First-principles data

* InGaZnO₄ in a low-density amorphous state at 4.75 g/cm³, Ga atom (bonded to 4 O at 1.82 to 1.85 Å), defect-free, quenched sample 6: LAK on r2SCAN geometries (remark: such values missed their lab check; a learned potential made the glass) C_Q(⁷¹Ga) 10.2 MHz
* a-In–Ga–Zn–O with cation ratio In:Ga:Zn = 2:1:1, Ga atom (bonded to 5 O; 2.94 Å from the defect) at interstitial H (charge -1; as a hydroxyl; nearest metals In at 2.7 Å, In at 2.8 Å, In at 2.9 Å, Ga at 2.9 Å and Ga at 2.9 Å): LAK on r2SCAN geometries (remark: such values missed their lab check; a learned potential made the glass; metals trap two of the electrons, and in HSE06 such forms are almost never as stable as charge +1; includes a lasting rearrangement of the glass) C_Q(⁷¹Ga) 11.8 MHz
* a-In–Ga–Zn–O with cation ratio In:Ga:Zn = 2:2:1, Ga atom (bonded to 5 O; 2.55 Å from the defect) at interstitial H (charge +1; as a hydroxyl; nearest metals Ga at 2.3 Å, Ga at 2.5 Å, Ga at 2.5 Å, In at 2.6 Å and Zn at 3.0 Å): LAK on r2SCAN geometries (remark: such values missed their lab check; a learned potential made the glass; the sign means little, as η is near 1) C_Q(⁷¹Ga) 9.0 MHz
* indium gallium oxide (amorphous, 1 In per 5 Ga), Ga atom (bonded to 5 O at 1.81 to 2.30 Å), defect-free, quenched sample 1: r2SCAN (remark: such values missed their lab check; a learned potential made the glass) C_Q(⁷¹Ga) -26.8 MHz, asymmetry ηQ of the quadrupole coupling tensor 0.28
* a-In–Ga–Zn–O with cation ratio In:Ga:Zn = 1:2:1, Ga atom (bonded to 4 O; 2.99 Å from the defect) at interstitial H (charge +1; as a hydroxyl; nearest metals Ga at 2.4 Å, Ga at 2.4 Å, Zn at 2.4 Å, Ga at 2.7 Å and Zn at 2.9 Å): LAK on r2SCAN geometries (remark: such values missed their lab check; a learned potential made the glass) C_Q(⁷¹Ga) 19.9 MHz
* a-In–Ga–Zn–O with cation ratio In:Ga:Zn = 1:1:2, Ga atom (bonded to 5 O; to 4 O without the defect; 2.57 Å from the defect) at interstitial H (charge -1; as a hydroxyl; nearest metals Zn at 2.4 Å, Ga at 2.6 Å, Ga at 2.7 Å, Zn at 3.0 Å and Ga at 3.0 Å): r2SCAN (remark: such values missed their lab check; a learned potential made the glass; metals trap two of the electrons, and in HSE06 such forms are almost never as stable as charge +1) C_Q(⁷¹Ga) 11.3 MHz, asymmetry ηQ of the quadrupole coupling tensor 0.34
* indium gallium oxide (amorphous, 1 In per 1 Ga), Ga atom (neighbours O at 1.82, 1.83 and 1.90 Å; H at 1.62 Å; nearest metal Ga at 3.15 Å; 1.62 Å from the defect) at an O vacancy holding one H (charge +1; as H on metal; the missing O was bonded to 1 In and 2 Ga; nearest metals Ga at 1.7 Å, In at 2.2 Å, Ga at 2.8 Å, In at 3.4 Å and Ga at 3.6 Å): r2SCAN (remark: such values missed their lab check; a learned potential made the glass; includes a lasting rearrangement of the glass) C_Q(⁷¹Ga) 17.0 MHz, asymmetry ηQ of the quadrupole coupling tensor 0.65
* amorphous Ga₂O₃, Ga atom (bonded to 5 O; 3.23 Å from the defect) at interstitial H (charge -1; as H on metal; nearest metals Ga at 1.5 Å, Ga at 2.9 Å, Ga at 2.9 Å, Ga at 3.0 Å and Ga at 3.0 Å): HSE06 on r2SCAN geometries (remark: such values missed their lab check; a learned potential made the glass; usually not the lowest form at this charge; includes a lasting rearrangement of the glass) C_Q(⁷¹Ga) 16.2 MHz
* amorphous In-Ga-Zn oxide (In:Ga:Zn = 1:3:2), Ga atom (bonded to 4 O; 3.78 Å from the defect) at an O vacancy holding one H (charge +1; as H on metal; the missing O was bonded to 1 In, 1 Ga and 1 Zn; nearest metals Zn at 1.8 Å, In at 2.2 Å, Ga at 2.7 Å, Zn at 3.3 Å and Zn at 3.7 Å): HSE06 on r2SCAN geometries (remark: such values missed their lab check; a learned potential made the glass) C_Q(⁷¹Ga) -10.0 MHz
* a-In–Ga–Zn–O with cation ratio In:Ga:Zn = 1:1:4, Ga atom (bonded to 4 O; 2.73 Å from the defect) at interstitial H (charge +1; as a hydroxyl; nearest metals Zn at 2.3 Å, Ga at 2.4 Å, Ga at 2.7 Å, Zn at 2.8 Å and Zn at 3.2 Å): r2SCAN (remark: such values missed their lab check; a learned potential made the glass; includes a lasting rearrangement of the glass) C_Q(⁷¹Ga) 32.7 MHz, asymmetry ηQ of the quadrupole coupling tensor 0.09
* a-In–Ga–Zn–O with cation ratio In:Ga:Zn = 4:2:3, Ga atom (bonded to 4 O and 1 H; to 4 O without the defect; 2.06 Å from the defect) at interstitial H (charge -1; as H on metal; nearest metals In at 1.9 Å, Ga at 2.0 Å, Ga at 2.1 Å, Ga at 2.8 Å and Zn at 3.4 Å): HSE06 on r2SCAN geometries (remark: such values missed their lab check; a learned potential made the glass; usually not the lowest form at this charge) C_Q(⁷¹Ga) 20.2 MHz
* gallium zinc oxide (amorphous, 2 Ga per 1 Zn), Ga atom (bonded to 5 O; to 4 O without the defect; 3.83 Å from the defect) at an O vacancy holding one H (charge +1; as H on metal; the missing O was bonded to 2 Ga and 1 Zn; nearest metals Ga at 1.8 Å, Zn at 2.0 Å, Ga at 2.5 Å, Zn at 3.1 Å and Ga at 3.3 Å): r2SCAN (remark: such values missed their lab check; a learned potential made the glass) C_Q(⁷¹Ga) -13.2 MHz, asymmetry ηQ of the quadrupole coupling tensor 0.18
* a-In–Ga–Zn–O with cation ratio In:Ga:Zn = 1:3:6, Ga atom (bonded to 4 O; 2.88 Å from the defect) at an O vacancy holding one H (charge +1; as H on metal; the missing O was bonded to 1 Ga and 3 Zn; nearest metals Zn at 1.7 Å, Zn at 1.9 Å, Zn at 2.2 Å, Ga at 2.9 Å and Zn at 2.9 Å): HSE06 on r2SCAN geometries (remark: such values missed their lab check; a learned potential made the glass) C_Q(⁷¹Ga) 39.5 MHz
* gallium zinc oxide (amorphous, 5 Ga per 1 Zn), Ga atom (bonded to 4 O; 2.62 Å from the defect) at interstitial H (charge -1; as a hydroxyl; nearest metals Ga at 2.4 Å, Ga at 2.6 Å, Ga at 2.6 Å, Ga at 2.8 Å and Zn at 2.8 Å): HSE06 on r2SCAN geometries (remark: such values missed their lab check; a learned potential made the glass; it may ionize in a larger cell; metals trap two of the electrons, and in HSE06 such forms are almost never as stable as charge +1; includes a lasting rearrangement of the glass) C_Q(⁷¹Ga) 18.1 MHz